DFT results

Task: estimate the PBEsol result for the band of the bend of OH bonded to Si (mixed with the Si-O stretch of OH bonded to Si; motion of the slab's own bonds; 2 modes per cell) at the reacting site before the step O-H* + SiMe3(NMe2) → O-SiMe3* + HNMe2 on α-cristobalite SiO2(101) surface with 4.9 single silanol groups per nm² (computational cell 1.6 nm² in area) (remark: not checked against measurements).
Answer: IR intensity per cell with the field normal to the surface 17 km/mol

Q: What does rev-vdW-DF2 give for the reaction CH3OH* → CH3O* + H* on Ru(0001) precovered with 2.0 CH2CHCHCH2 per nm² (1.02 nm² cell)?
A: The O-H bond length in the transition state (breaking bond) is 1.41 Å, the ν‡ (magnitude of the imaginary frequency, fixed slab) is 1114 1/cm, the total net Bader charge of the adsorbed species in the TS geometry is -0.41 e and the ZPE(TS) − ZPE(reactant state) is -0.22 eV.

Q: What does r²SCAN on HSE06 geometries give for a Se dopant on an O site (Se_O) in monoclinic HfO2 (charge -1, spin 1/2, on the O site with 3 Hf at a mean 2.08 Å, about C1 symmetry, nucleus: Hf with 7 O at 2.05 to 2.27 Å, 3.09 Å from the atom with the most spin)?
A: The spin-up minus spin-down electron count in the atom's Voronoi cell is 0.168 electrons.

Q: What does HSE06 give for the Al-Si pair (Al_B–Si_B) in h-BN (at the measured lattice, charge 0, spin 1/2, about C1 symmetry, nucleus: N with 3 B at 1.44 to 1.45 Å, 3.12 Å from the atom with the most spin)?
A: The p-orbital spin population in the atom's PAW sphere is 0.028 electrons.